Calculated properties

| Crystal | Symmetry | System | Method | Remark | Result |
|---|---|---|---|---|---|
| CsNaOsO4 | I-4, No. 82 | keeping the RbNaOsO4 lattice | optPBE-vdW | without LO-TO splitting | highest zone-center phonon 853 cm⁻¹ |
| V3W5 | Im-3m, No. 229 | keeping the Nb3W5 lattice | HISS | - | density of states within about 0.2 eV of the Fermi level 0.684 states/eV per atom |
| ordered MgS0.5Te0.5 | I-42d, No. 122 | at 1 GPa | r²SCAN | without LO-TO splitting | highest zone-center phonon 344 cm⁻¹ |
| CuPt4 | I4/m, No. 87 | +1.6% biaxial (001) strain at constant perpendicular cell length | MEAM (force field) | without LO-TO splitting | highest zone-center phonon 154 cm⁻¹ |
| Cu3BiSe4 | I-42m, No. 121 | - | r²SCAN | - | volume 23.4 Å³ per atom |
| Cs2TaSCl5 | I4mm | - | r²SCAN | without LO-TO splitting | highest zone-center phonon 471 cm⁻¹ |
| ZnSn3O4 | Pmm2 | - | r2SCAN+rVV10 | without LO-TO splitting | highest zone-center phonon 572 cm⁻¹ |
| Mg2SnGeAs4 | I-4 | - | r²SCAN | - | electron effective mass 0.10 electron masses |
| NbCo2Zn | Fm-3m, No. 225 | (001) in-plane biaxial strain of -1.2% | HSE06 | doubtful | volume 13.8 Å³ per atom |
| Ba3SrAg4Se6 | Cm, No. 8 | - | HSE06 | - | calculated band gap 1.98 eV |
| CaYZn | Cm | - | HISS+SOC | - | volume 29.0 Å³ per atom |
| ilmenite-type NaNbO3 | - | (0001) in-plane biaxial strain of +2% | PBEsol | - | energy relative to the unstrained cell 8.897 meV/atom; mean in-plane stress, positive in tension 5.431 GPa |
| Ba2RuRhPb2 | P-4m2, No. 115 | - | PBEsol | - | formation energy -0.23 eV per atom |
| VFeSb | P63/mmc, No. 194 | - | MS-PBEl | doubtful | magnetic moment 0.49 μB per atom |
| TaCrC | P3m1 | +1.5% biaxial strain in the (11-20) plane | HSE06 | - | volume 11.9 Å³ per atom |
| KRbTiF4Cl2 | Cm, No. 8 | - | r2SCAN+D3(BJ)-ATM | - | mean electronic relative permittivity 2.538; long-wavelength refractive index (mean over directions) 1.593 |